BaSrO2 [R-3m] by r2SCAN => mean on-site interatomic force constant (IFC) for Ba 97 N/m, mean on-site interatomic force constant (IFC) for Sr 104 N/m, mean on-site interatomic force constant (IFC) for O 70 N/m